Computed values

* Y3ScO6 [R-3]: PBEsol calculated smallest direct gap 4.556 eV
* Sb₄S₃Se₃, atomically thin sheet, strained +2% along both in-plane axes: HSE06@PBE calculated smallest direct gap 1.835 eV
* Ge₂SeTe, atomically thin sheet, strained +1.5% along both in-plane axes: evGW0@PBEsol calculated smallest direct gap 1.275 eV
* Sn₂Cd₃S₃Se₂ [Imm2]: HSE12 calculated smallest direct gap 1.673 eV
* SrMg₂Bi₂O₈ [R-3]: B1WC calculated smallest direct gap 2.357 eV
* Pb₆S₂SeTe₃ [C2/m]: r2SCAN calculated smallest direct gap 0.902 eV
* ScB₂N₃ [P6₃/m], using the AlB₂N₃ cell parameters: evGW0@r2SCAN calculated smallest direct gap 3.363 eV
* Ca₄SnTe₅ [I4/mmm], at p = 1.5 GPa: TASK calculated smallest direct gap 1.173 eV